FeCuSb₂Te₂ (Pmc2₁)
functional: LDA
remark: not the ground state; doubtful: it includes the strain energy of another functional's geometry
energy of mixing from CuSbTe and FeSbTe in the Pnma structure: 10.36 meV/atom

Fe3CuSb4Te4 (Pm)
functional: HSE06
remark: not the ground state; doubtful
energy of mixing from CuSbTe and FeSbTe in the Pnma structure: -2.287 meV/atom